Simulation summary

According to HSE06, Ag2HgO2 (P43212) has a static k value of 7.5.
At the r2SCAN level, CuGaAl4Se8 (P-4, No. 81) shows a ΔE_f of -0.87 eV/atom.